Computed values

Formula	Space group	Method	Electron effective mass [electron masses]
NaLi₂Ag₃C₆	R32	DFT (PBEsol)	0.36
Na₂HfBr₂I₄	C2/m	AM05	1.25
Ba₂SrS₃	P3̄m1	DFT-LDA	0.41
LaGaSeS	Pm	r2SCAN meta-GGA	0.49